First-principles data

1. ordered Hf0.5Zr0.5SeTe in P-3m1, neutral Hf(Zr) defect, 48-atom cell, μ_i = μ_i(pure element): optB88-vdW (remark: doubtful: it includes the strain energy of another functional's geometry) formation energy E_f 0.06 eV
2. Ni6In2C(111) in Fm-3m, t_film = 8.6 Å: r2SCAN+rVV10 vacuum work function 4.93 eV
3. ordered Mg0.375Cd0.625Te in Pm, neutral V(Mg) defect (site 1 of 3), supercell size: 32 atoms: TM (remark: doubtful: the moment doesn't fit the electron count, so bands are partly filled on this k-mesh) computed width of the largest electronic gap close to E_F 1.126 eV, computed energy gap between occupied and unoccupied states 0.000 eV
4. palladium phosphide sulfide (PdPS) in P2_13, neutral Pd(S) defect, 24-atom cell, μ_i = μ_i(pure element): SevenNet-l3i5 (machine-learned potential) formation energy E_f 1.19 eV
5. MgRh4Se8 in F-43m: PBEsol (remark: without LO-TO splitting) highest Γ-point phonon frequency 291 1/cm
6. chalcopyrite silver aluminium sulfide in I-42d: PBEsol bulk modulus B 75 GPa
7. Ti6PdIn in Pm-3: BLYP average DOS within approximately ±0.4 eV of the Fermi level 1.339 states/eV per atom
8. La3NiIn3Ge2 in P-62m: r2SCAN heat of formation -0.74 eV/atom